1. Ba2SnTiO6 in I4/mmm, on the lattice of Pb2SnTiO6: DFT (PBEsol) mean NN distance 2.139 Å, average of the 8 shortest interatomic distances from the Ba site 2.836 Å
2. Ca2NH in P-3m1: DFT (PBE) G_Hill 23.29 GPa, Hill-averaged Young's modulus 60.08 GPa, single-crystal elastic constant C11 126.5 GPa, single-crystal elastic constant C12 39.39 GPa, single-crystal elastic constant C13 0.93 GPa
3. monoclinic Pb4 S1 Se1 Te2 in C2/m: MACE-MPA-0 (machine-learned potential) (remark: without LO-TO splitting) ω_max(Γ) 161 cm-1
4. rhombohedral Ge2 Sb1 Ta1 in R3m, +3% biaxial strain parallel to (0001): revPBE density of states N(E) averaged over approximately E_F ± 0.2 eV 0.564 states/eV per atom, average Fermi velocity 3.315 10⁵ m/s